Simulation summary

Within GGA-PBEsol, tetragonal Sr2TiNbO6 in No. 123 is found to have a V/N of 12.4 Å3/atom.